First-principles data

- MoSSe in Cm, +0.75% equibiaxial strain in (100): rVV10 calculated direct gap Eg,dir 1.245 eV
- YHf2N3 in P-3m1: DFT (r2SCAN) lowest Γ-point phonon frequency excluding acoustic modes (imaginary reported as negative) 100.7 1/cm
- Ir₃Mg in Imm2, at a pressure of 12 GPa: DFT (r2SCAN) volume per atom 14 Å3/atom
- NiCoIr₂ in C2/m: DFT (PBEsol) magnetic moment 0.6 μB per atom